r2SCAN+rVV10 run on Ta2BS2 in P-3m1, anion: S finished: ΔE_rxn for hydrolytic decomposition yielding H2S = -1.20 eV per H₂O